Calculated properties

With r²SCAN on HSE06 geometries, we obtain for a Ge vacancy complexed with a Ge vacancy in diamond-cubic Ge (at the measured lattice, charge -1, spin 1/2, about Cs symmetry, nucleus: Ge with 4 Ge at 2.45 to 2.54 Å, 3.97 Å from the atom with the most spin, mean of 2 alike) (remark: this charge is never the stable one; may be spin-contaminated) a net spin on the atom (in its Voronoi cell) of 0.031 electrons.

Calculations on the splitting of C$_{2}$H$_{4}$* into 2 CH$_{2}$* on the silicon-terminated (210) plane of TiSi (b the shortest axis, a the longest) with rev-vdW-DF2 yield a C-C distance in the transition state (breaking bond) of 2.06 Å, a magnitude of the transition state's imaginary frequency (rigid slab) of 476 cm-1, a net Bader charge on the adsorbate in the transition state of -1.36 e and a zero-point correction to the forward barrier of -0.08 eV.

Calculations on substitutional Re on the Ga site in α-GaN (net spin 1 μB at charge +3 and 2 μB at charge +2) with DD-r²SCAN (remark: such barriers missed their lab check, and real ones can be far lower) yield a Marcus capture barrier (electron capture at charge +3) of 2.44 eV, a classical capture barrier from the configuration-coordinate curves (hole capture at charge +2) of 0.00 eV and a Marcus capture barrier (hole capture at charge +2) of 0.00 eV.

Calculations on a freestanding 0.68-nm-thick (112)-oriented thin film of As1 Nb1 [I4$_{1}$md, tetragonal] (6 atomic layers, unlike faces with the top one Nb-terminated, 300 K, current along [1-10]) with RPBE on rescaled r²SCAN geometries (remark: not checked against measurements; functionals differ widely on its moments; very sensitive to the Fermi level) yield a ballistic conductance per width (Fermi level shifted by -0.2 eV) of 1.85 G₀/nm, a ballistic conductance per width (Fermi level shifted by -0.1 eV) of 1.50 G₀/nm, a ballistic conductance per width (Fermi level shifted by +0.1 eV) of 1.71 G₀/nm and a ballistic conductance per width (Fermi level shifted by +0.2 eV) of 2.56 G₀/nm.

With r²SCAN+rVV10, we obtain for wurtzite Al0.75Sc0.25N with O on 6.25% of the anion sites and compensating vacancies on 2.08% of the cation sites ((0001) film at +1% biaxial strain, one quasi-random Al35Sc12N45O3 cell, single domain) (remark: not checked against measurements) an elastic constant C11 of 307 GPa, an elastic constant C12 of 136 GPa, an elastic constant C13 of 119 GPa, an elastic constant C33 of 227 GPa and an elastic constant C44 of 106 GPa.

Calculations on nitrogen substituting for oxygen together with added fluorine near the amorphous Al$_{2}$O$_{3}$/amorphous InGaZnO$_{4}$ interface (6.5 Å into the amorphous InGaZnO4 from interface 1) with HSE (remark: one site in one model; its depth differs with its charge) yield a net spin moment (charge state +3) of 1 μB and a largest Hirshfeld spin of one atom, on N (charge state +3) of 0.50 μB.

With HSE, we obtain for a Si vacancy complexed with the F interstitial in 4H-SiC (4H polytype, charge 0, spin 3/2, on the hexagonal site of Si, about Cs symmetry, nucleus: Si with 4 C at 1.84 to 1.89 Å, 1.84 Å from the atom with the most spin, mean of 5 alike) (remark: a state with opposed spins is lower; not HSE06's ground state; the isotropic part lacks core polarization) an isotropic ²⁹Si hyperfine coupling a of 11.4 MHz and an axial ²⁹Si hyperfine coupling b (A∥ = a + 2b) of 0.15 MHz.

Calculations on the splitting of surface-bound C$_{2}$H$_{2}$ into 2 surface-bound CH fragments on iridium(111) with a pre-existing zinc coverage of 15.5 atoms per nm² (1.03 nm² cell) with optB88-vdW//rev-vdW-DF2 (remark: the same calculation in rev-vdW-DF2 missed its lab check on clean surfaces' barriers; the saddle has no imaginary mode on a rigid slab) yield an activation barrier from the adsorbed reactant of 2.19 eV, a reverse activation barrier from the separately adsorbed products of 0.39 eV and an energy of the transition state relative to the gas-phase reactant of 1.47 eV.

With LC-ωPBE-D3(BJ)/SMD//B3LYP-D4, we obtain for the aqueous cleavage of the Ga-O bond of Ga(OH)2(H2O)-OSn(OH)3 (a cluster model of an oxide of In, Ga, Zn or Sn, such as IGZO or ITO) by HF with H3O⁺ (3 further explicit waters, etchant at 1 mol/L, its parts already together, a path on which the metal first binds the new group) (remark: this method missed its lab check; includes the metal's uptake of water; the metal may hold too few waters; forms with a further bridge, which can be much lower, were left out) a Gibbs energy of the reactant complex relative to the separated reactants (25 °C) of -50.7 kJ/mol, a Gibbs energy of the first transition state relative to the separated reactants (Ga-F forms and H transfer, 25 °C) of -34.0 kJ/mol, a Gibbs energy of the intermediate relative to the separated reactants (with the bond whole and a new group other than water on the metal, 25 °C) of -78.6 kJ/mol, a Gibbs energy of the second transition state relative to the separated reactants (Ga-O breaks, 25 °C) of -52.6 kJ/mol and a Gibbs energy of the product complex relative to the separated reactants (25 °C) of -70.5 kJ/mol.

With r²SCAN + Kubo-Greenwood on PBEsol geometries, we obtain for a random distribution of calcium vacancies in Al4 Ca1 [I4/mmm, tetragonal] (6.0 per 100 lattice sites, or 30% of the Ca sites, atoms at rest, averaged over directions) (remark: not checked against measurements; the extrapolation to zero broadening is over 20% unsure; may be somewhat high, as the method gives the perfect crystal a resistivity too; a cell changed shape, which a film might not allow) a residual resistivity of 19.0 μΩ cm and a residual resistivity per defect concentration of 3.2 μΩ cm per % of sites.

Calculations on the H interstitial complexed with the O interstitial in diamond cubic Si (charge 0, spin 1/2, about Cs symmetry, nucleus: Si with 1 H at 1.72 Å and 3 Si at 2.32 Å, with the most spin) with PBEsol on HSE06 geometries (remark: this charge is never the stable one; probably depends on the cell's size) yield a net spin on the atom (in its Voronoi cell) of 0.141 electrons.

With r²SCAN-D4//ωB97X-D3(BJ), we obtain for the gas-phase electron–SiFBr$_{2}$I collision process yielding the SiBr$_{2}$I⁺ fragment ion, a neutral F atom and 2 free electrons (remark: not checked against measurements) a thermochemical threshold energy at 0 K of 13.70 eV.

With r²SCAN, we obtain for Cu on Ti's site in amorphous TiB2 (mean over sites) (remark: a learned potential made the glass) a Bader charge of Cu of 0.18 e, a Bader volume of Cu of 11.6 Å³, a magnetic moment of Cu of 0.0 μB and a distance from Cu to its nearest atom of 2.15 Å.

With RPBE on rescaled rev-vdW-DF2 geometries, we obtain for Ir substituting for one Ru atom at a depth of 1.3 Å in Al-terminated RuAl(100) (remark: the same calculation in rev-vdW-DF2 missed its lab check on pure metals) a substitution energy (Ir taken from solid Ir, Ru returned to solid Ru) of -0.63 eV.

With r²SCAN+rVV10, we obtain for SiMe3Cl adsorbed on fluorinated bixbyite In2O3(111), with 3.4 bridging F per nm² (coverage 0.56 per nm², intact) (remark: not checked against measurements; at best metastable, as a reacted form is lower in r2SCAN+rVV10) an adsorption energy (negative if bound) of -0.93 eV.

Calculations on gaseous Mo(CO)(PF3) (name: carbonyl(trifluorophosphine)molybdenum) with ωB97M-V//ωB97X-D3(BJ) (remark: a ground state's spin is unsure; spin-contaminated) yield a change in the anion's energy on relaxing from the neutral's geometry of -0.24 eV.

With B2GP-PLYP-D3(BJ)//ωB97X-D3(BJ), we obtain for dissociative ionization of gaseous CF$_{3}$CH$_{2}$ to CF$_{3}$⁺ + CH$_{2}$ + 2e⁻ by electron impact (parent molecule: 2,2,2-trifluoroethyl radical) (remark: not checked against measurements) a thermochemical threshold energy at 0 K of 13.58 eV.

Calculations on the reactant complex of the gas-phase reaction Mo(MeCp)(CO)(NO) + Si(NH2)4 → MoH(NHSi(NH2)3)(MeCp)(CO)(NO) (singlet; second reactant: a molecular model of an amino group; surface modeled: silicon nitride) with PBE0-D3(BJ)//ωB97X-D3(BJ) (remark: not checked against measurements) yield an enthalpy at 298 K relative to the separated reactants of -157.9 kJ/mol.

Calculations on the gas-phase dissociative ionization e⁻ + Co(MeCp)H → Co(MeCp) + H⁺ + 2 e⁻ with ωB97M-V//ωB97X-D3(BJ) (remark: not checked against measurements) yield a thermochemical threshold energy at 0 K of 16.48 eV.

Calculations on a surface Al atom (bonded to 4 O, and to Cl of the adsorbate; 1.5 Å below the adsorbate-free surface's top heavy atom) beside reacted HCl (split into Cl (on Al) and H (on O)) on amorphous Al$_{2}$O$_{3}$ with a surface OH density of 7.2 nm⁻² (coverage 0.90 per nm²) with r²SCAN ΔSCF on r²SCAN+rVV10 geometries (remark: its lab check passed, but had no case like this; one small patch, and a learned potential made the glass; the surface is metastable, as it has a lower form; its calibration, in a metal, may not carry over; other products may be lower) yield a core-level Al 2p3/2 binding energy (from the vacuum level of the adsorbate-free surface, calibrated to one measured line) of 79.94 eV.

With PBEsol on r²SCAN+rVV10 geometries, we obtain for a Pca2_1 ZrO$_{2}$ (011) slab in vacuum (4 cation layers) (polar axis c, with 3 H2O taken up on each face and 1 × (H⁺ taken off on the positive face and H⁺ added on the negative face) per 38 Å² cell) (remark: not checked against measurements) a surface energy (mean of both faces, relative to the crystal and free H2O at 0 K) of -0.25 J/m², an energy relative to the bulk monoclinic (P21/c) phase and free H2O at 0 K of -95.2 meV per cation and an energy of the crystal that it was cut from relative to the bulk monoclinic (P21/c) phase of 52.3 meV per cation.

Calculations on Cu interstitial in a-SiOCN with 11% H (charge +1, mean over cells) with r²SCAN (remark: the glass is a bond-switching model) yield a Bader charge of Cu (at the start of migration) of 0.63 e, a net spin moment (at the start of migration) of 0 μB, a distance from Cu to its nearest atom (at the start of migration) of 1.94 Å and a strain energy of the glass (at the start of migration) of 0.70 eV.

Calculations on SiCl$_{2}$N(CH$_{3}$)$_{2}$ surface species on a CoSi$_{2}$(111) slab with silicon termination with rev-vdW-DF2 yield a shortest bond from adsorbate N to surface Si of 2.00 Å, a shortest bond from adsorbate Si to surface Co of 2.23 Å, a shortest bond from adsorbate Si to surface Si of 2.69 Å, a C-N bond length within the adsorbate of 1.49 Å, a N-Si bond length within the adsorbate of 1.89 Å and a longest Si-Cl bond length within the adsorbate of 2.12 Å.

With LAK, we obtain for D022 Al3Ti [I4/mmm] (D022 structure) (remark: not checked against measurements) a ballistic conductance per area (across the (001) plane) of 0.501 ×10¹⁵ S/m², a ballistic conductance per area (across the (100) plane) of 0.551 ×10¹⁵ S/m², a ballistic conductance per area (across the (110) plane) of 0.495 ×10¹⁵ S/m², a ballistic conductance per area (across the (101) plane) of 0.546 ×10¹⁵ S/m², a ballistic conductance per area (across the (111) plane) of 0.506 ×10¹⁵ S/m² and a ballistic conductance per area (mean over all planes) of 0.526 ×10¹⁵ S/m².